Calculations on N on O's site next to interstitial Cu in α-Al2O3 (R-3c) (charge +2, spin 1, about C1 symmetry, nucleus: O with 4 Al at 1.86 to 1.99 Å, 4.59 Å from the atom with the most spin) with hybrid DFT (HSE06) yield a ¹⁷O principal hyperfine coupling constant (smallest in magnitude) of -2.33 MHz, a ¹⁷O A-tensor eigenvalue of intermediate magnitude of -2.33 MHz, a ¹⁷O A-tensor eigenvalue of largest magnitude of -8.56 MHz and a core-polarization contribution to the ¹⁷O isotropic hyperfine coupling constant of 1.56 MHz.